DFT results

crystal & case & functional & remark & mean absolute nuclear quadrupole coupling constant C_Q of indium-115 across 24 sites where that atom is indium [MHz] & unsigned quadrupolar coupling C_Q of the ¹¹⁵In nucleus, lowest value among 24 sites where the species is In [MHz] & ¹¹⁵In quadrupole coupling e²qQ/h (C_Q), largest magnitude among 24 sites occupied by In [MHz] & standard deviation (1σ) of the magnitude of the ¹¹⁵In quadrupolar coupling constant C_Q over 24 In sites [MHz] & mean abs(C_Q) of ¹¹⁵In bonded to 4 O (9 sites) [MHz] & mean abs(C_Q) of ¹¹⁵In bonded to 5 O (15 sites) [MHz] \\
\hline
amorphous InGaZnO$_{4}$ & metal atom (of those within 4 Å) whose 1s level changes most at an O vacancy (charge +2) & HSE06 on r2SCAN geometries & such values missed their lab check, which had only other elements; a learned potential made the glass; some sites include a lasting rearrangement of the glass & 270 & 146 & 420 & 88 & 307 & 247 \\